Q: What does DFT (PBEsol) give for Ru substituting for Ti at the coincidence interface of C54 TiSi₂(001) with bcc Ta(110) (1 solute atom per 1.18 nm², 6:15 surface cell match, 10.7° rotation, Ta strained by 1.6% and 0.2%, a < b < c setting) (remark: not checked against measurements; an idealized interface, with no sites tried inside the Ta)?
A: The segregation energy from a substitutional site in bulk TiSi2 (negative if bound) (most stable site) is -0.76 eV.

Task: estimate the r2SCAN meta-GGA result for the Ru_Si substitutional defect at the (113) twin boundary in C54-type TiSi₂ (on the Si site 0.5 Å from the boundary plane, 1 solute atom per 0.72 nm², a < b < c setting) (remark: not checked against measurements; the solute relaxes over 1 Å off that site).
Answer: segregation energy from a substitutional site in bulk TiSi2 (negative if bound) -1.80 eV